{"compound": "single Ge adatom on the Ru(10-10) surface", "method": "DFT-PBEsol", "distance to the nearest Ru atom (at its lowest site) [Å]": 2.53, "height above the clean surface's outermost atom (at its lowest site) [Å]": 1.45, "Bader charge (at its lowest site) [e]": 0.15, "magnitude of its Hirshfeld spin moment (at its lowest site) [μB]": 0.00}